Simulation summary

[v2-sregTM] strontium lead antimonide (Sr₂PbSb₂) in Cmc2₁: mh* (harmonic average over directions) = 0.317 m_0